Calculated properties

compound  space group  theory  remark  result
C₁₃H₁₄O₃S  P-1  r²SCAN+rVV10  -  effective mass of electrons 3.40 m_e
Zr6SnO2F22  P63mc  r²SCAN  -  electron occupation of the 2p subshell per oxygen atom 4.9; centre of gravity of the occupied O 2p states with respect to the top of the valence band -1.63 eV; electron occupation of the 2p subshell per fluorine atom 5.6; centre of gravity of the occupied F 2p states with respect to the top of the valence band -3.20 eV
CsGa₂PaBr₈  P-1  r²SCAN+rVV10  -  ΔHf -1.31 eV/atom
Ba₂PdSi  Amm2  r²SCAN  -  L* 72; a* coordinate in CIELAB color space -3; CIELAB b* (+ yellow, − blue) 4; CIELAB chroma C* 5
CoSe₅  P2/m  r²SCAN  -  electronic density of states at the Fermi level N(EF) 0.51 per eV per atom
Rb₃CrBr₆  R-3c  r²SCAN+U+rVV10  -  mean atomic spin moment of chromium including its induced spin density 3 μB
NiCrCl6  P-31m  r²SCAN+U+rVV10  -  main component Vzz of the EFG tensor at Ni 0.07 ×10²¹ V/m²; quadrupole asymmetry parameter for nickel 0.00; magnitude of the Ni quadrupole coupling constant 0.292 MHz; Ni NQR frequency ν_NQR (highest line) 0.146 MHz; main component Vzz of the EFG tensor at Cr -1.40 ×10²¹ V/m²; quadrupole asymmetry parameter for chromium 0.00
LaAuGa  P-6m2  r²SCAN  -  unscreened Drude ħω_p 2.91 eV; smallest principal value of unscreened ħω_p 2.84 eV; lowest plasmon energy 12.35 eV; quasi-static Q_LSPR (−ε1/ε2) at 633 nm 0.04; solar absorptance of an opaque sample 45 %; light transmittance τv of a 10 nm layer 28 %
CoICl  Pna2₁  r²SCAN+U+rVV10 shifted to the HSE06 gap  -  direct absorption edge (α = 1 μm⁻¹) 3.30 eV; theoretical absorption onset energy minus bandgap 0.12 eV; direct absorption edge (α = 10 μm⁻¹) 3.44 eV; direct absorption coefficient at 589 nm 0.00 per μm; photovoltaic efficiency limit of a 0.5 μm film from direct optical transitions 2.2 %
K₃InCl₆  P2₁/c  r²SCAN+rVV10  -  bulk modulus 22 GPa
La₂Pd₃InSi₄  P-4m2  r²SCAN  -  interband contribution to ε2 at 3 eV 14; interband contribution to ε2 at 5 eV 7.8
BiReO₄  Cmcm  r²SCAN  -  electron occupation of the 2p subshell per oxygen atom 4.8; O 2p-band center vs. EF (occupied states) -5.65 eV
CaLa2Bi9  P4/mmm  r²SCAN+rVV10  -  modulus of rigidity (G) 14.0 GPa; Young's modulus E 38.7 GPa; Poisson coefficient 0.39; calculated density 9.94 g/cc; bulk modulus under hydrostatic loading 56.1 GPa; elastic anisotropy index Aᵁ 1.6
BaPtGe₂  Cmcm  r²SCAN  -  Ba-5d N(EF) per eV per Ba atom 0.49; Pt-5d N(EF) per eV per Pt atom 0.36; Ge-4s N(EF) per eV per Ge atom 0.063; Ge-4p N(EF) per eV per Ge atom 0.49
C₁₃H₁₀Cl₂O₃S  P-1  r²SCAN+rVV10  -  electron occupation of the 3p subshell per sulfur atom 1.4; centre of gravity of the occupied S 3p states with respect to the top of the valence band -7.08 eV; electron occupation of the 3p subshell per chlorine atom 5.1; centre of gravity of the occupied Cl 3p states with respect to the top of the valence band -2.79 eV
Y₆PtP₂Se₃  C2/m  r²SCAN  -  electron occupation of the 4d subshell per yttrium atom 2.0; electron occupation of the 5d subshell per platinum atom 9.0; Pt 5d-band center vs. EF (occupied states) -3.71 eV; electron occupation of the 3p subshell per phosphorus atom 4.0; P 3p-band center vs. EF (occupied states) -3.20 eV; electron occupation of the 4p subshell per selenium atom 4.7
LaFeNi₄  P-6m2  r²SCAN  -  average QTAIM atomic volume of La 19.6 Å³; average QTAIM atomic volume of Fe 12.3 Å³; average QTAIM atomic volume of Ni 13.6 Å³
Y₂ZnTiO₆  R3  r²SCAN shifted to the HSE06 gap  -  ordinary index no at 589 nm (E ⊥ c) 2.12; RI at 589 nm (along c) 2.05
KLiHfO₃  Cmcm  r²SCAN+SOC  -  hole-band spin splitting 0.00 meV; α (VB spin splitting) 0.00 eV Å; conduction-electron spin splitting 0.00 meV; conduction-band spin-splitting coefficient α 0.00 eV Å
NaPTeO₅  P-1  r²SCAN  -  stiffness matrix element C45 3.9 GPa; stiffness matrix element C46 7.8 GPa; stiffness matrix element C56 -2.1 GPa
Ti₄FeNi  F-43m  r²SCAN+SOC  -  m_orb(Fe) for M ∥ a 0.034 μB
NbIr₇  Fm-3m  r²SCAN  metallic, and in good metals electrons carry most of the heat  κe (Wiedemann–Franz, 300 K) 64 W/m·K; Pugh's ratio B/G 1.57; vl 5.64 km s⁻¹; transverse wave speed cT 3.31 km s⁻¹; average elastic wave velocity vm 3.67 km s⁻¹; Debye temperature (ΘD) 448 K; κph,min 1.1 W/m·K
C16H14N4O2  P-1  r²SCAN+rVV10  -  effective mass of electrons 26.00 m_e
Ti₂AgAl₃  R-3m  r²SCAN  -  slope of ln(magnetic moment) vs. ln(volume) 1.05; bulk modulus under hydrostatic loading 120 GPa